First-principles data

[PET-OMat-S (machine-learned potential)] TaMnRhAl intermetallic (space group F-43m): lowest ω_opt(Γ) (< 0 if imaginary) = 174.9 1/cm
[PET-OMAD-S (machine-learned potential)] TaS4 (space group P4/mcc): lowest ω_opt(Γ) (< 0 if imaginary) = 93.15 1/cm